DFT results

[r²SCAN] Ag6AmF12 [P-1]: mean Bader charge (Ag) = 0.98 e, mean Bader charge (Am) = 2.58 e, mean Bader charge (F) = -0.70 e
[r²SCAN] V6MoRu [Amm2]: mean Bader charge (V) = 0.38 e, mean Bader charge (Mo) = -0.64 e, mean Bader charge (Ru) = -1.64 e
[r²SCAN] LaNi2SbAs [P4/nmm]: mean Bader charge (La) = 1.56 e, mean Bader charge (Ni) = -0.25 e, mean Bader charge (Sb) = -0.49 e, mean Bader charge (As) = -0.56 e
[r²SCAN] TiTa2Rh [P4mm]: mean Bader charge (Ti) = 1.14 e, mean Bader charge (Ta) = 0.13 e, mean Bader charge (Rh) = -1.40 e
[r²SCAN] RbPt2F11 [Ibam]: mean Bader charge (Rb) = 0.96 e, mean Bader charge (Pt) = 2.33 e, mean Bader charge (F) = -0.51 e
[r²SCAN] Sc3Au [Pnma]: mean Bader charge (Sc) = 1.23 e, mean Bader charge (Au) = -3.15 e
[r²SCAN] YPt4CuGa2 [R-3m]: mean Bader charge (Y) = 1.87 e, mean Bader charge (Pt) = -0.95 e, mean Bader charge (Cu) = 0.38 e, mean Bader charge (Ga) = 0.77 e
[r²SCAN] VRhPd [Cmcm]: mean Bader charge (V) = 1.17 e, mean Bader charge (Rh) = -0.76 e, mean Bader charge (Pd) = -0.42 e
[r²SCAN] BaHfPt [P4/nmm]: mean Bader charge (Ba) = 1.03 e, mean Bader charge (Hf) = 1.46 e, mean Bader charge (Pt) = -2.49 e
[r²SCAN] FeRh4CuAl2 [P4/mmm]: mean Bader charge (Fe) = 0.76 e, mean Bader charge (Rh) = -1.23 e, mean Bader charge (Cu) = 0.17 e, mean Bader charge (Al) = 2.00 e
[r2SCAN+U] Rb2NpCl8 [C2/m]: mean Bader charge (Rb) = 0.90 e, mean Bader charge (Np) = 2.37 e, mean Bader charge (Cl) = -0.52 e
[r²SCAN] FeNi [Cm]: mean Bader charge (Fe) = 0.28 e, mean Bader charge (Ni) = -0.28 e
[r2SCAN+rVV10] K2CeS3 [C2/m]: mean Bader charge (K) = 0.80 e, mean Bader charge (Ce) = 1.98 e, mean Bader charge (S) = -1.19 e
[r²SCAN] La2Zn7Sn [P-4m2]: mean Bader charge (La) = 1.48 e, mean Bader charge (Zn) = -0.36 e, mean Bader charge (Sn) = -0.43 e
[r²SCAN] Sc3PSe2 [Immm]: mean Bader charge (Sc) = 1.64 e, mean Bader charge (P) = -1.99 e, mean Bader charge (Se) = -1.46 e
[r2SCAN+rVV10] Cs5GeAs3 [Pnma]: mean Bader charge (Cs) = 0.69 e, mean Bader charge (Ge) = 0.20 e, mean Bader charge (As) = -1.22 e
[r²SCAN] Ba2CuGa4Ge3 [P-4m2]: mean Bader charge (Ba) = 1.24 e, mean Bader charge (Cu) = -0.40 e, mean Bader charge (Ga) = -0.02 e, mean Bader charge (Ge) = -0.66 e
[r²SCAN] La3CuAl3 [C2/m]: mean Bader charge (La) = 1.05 e, mean Bader charge (Cu) = -1.30 e, mean Bader charge (Al) = -0.62 e
[r²SCAN] Sc3Rh4Ga2 [P-3m1]: mean Bader charge (Sc) = 1.49 e, mean Bader charge (Rh) = -1.17 e, mean Bader charge (Ga) = 0.11 e
[r²SCAN] Ti2Pt9Ga [P4/mmm]: mean Bader charge (Ti) = 1.71 e, mean Bader charge (Pt) = -0.48 e, mean Bader charge (Ga) = 0.95 e
[r²SCAN] LaCoRhAs2 [P4/nmm]: mean Bader charge (La) = 1.57 e, mean Bader charge (Co) = -0.01 e, mean Bader charge (Rh) = -0.58 e, mean Bader charge (As) = -0.49 e
[r²SCAN] ScZr3C2S2 [P3m1]: mean Bader charge (Sc) = 1.70 e, mean Bader charge (Zr) = 1.85 e, mean Bader charge (C) = -2.21 e, mean Bader charge (S) = -1.41 e
[r²SCAN] Mg2Ni6B [Fm-3m]: mean Bader charge (Mg) = 1.60 e, mean Bader charge (Ni) = -0.48 e, mean Bader charge (B) = -0.32 e
[r2SCAN+U] Na5V3Cl12 [P-62m]: mean Bader charge (Na) = 0.90 e, mean Bader charge (V) = 1.58 e, mean Bader charge (Cl) = -0.77 e